crystal & system & functional & remark & result \\
\hline
SiHF(ads) → SiH(ads) + F(ads) on the Ir(100) surface & - & rev-vdW-DF2 & this method missed its lab check & transition-state energy relative to the adsorbed reactant 1.38 eV \\
reaction Ru(chd)(CO)3* → Ru(CO)3* + chd* on Ru(0001) precovered with 3.8 CO per nm² & 1.59 nm² cell, chd: 1,3-cyclohexadiene & optB88-vdW//rev-vdW-DF2 & the same calculation in rev-vdW-DF2 missed its lab check on clean surfaces' barriers; only an estimate, as no saddle converged & transition-state energy relative to the adsorbed reactant 1.63 eV; apparent activation barrier, referenced to the gas-phase reactant -1.91 eV \\